Calculations on an O atom (bonded to 1 In, 1 Ga and 2 Zn at 1.88 to 2.29 Å) in amorphous InGaZnO₄ with a low mass density of 5.24 g cm⁻³ (defect-free quenched configuration #1) with r2SCAN with semicore states (remark: such values missed their lab check; a learned potential made the glass) yield a ¹⁷O quadrupole coupling constant (C_Q) of 1.87 MHz.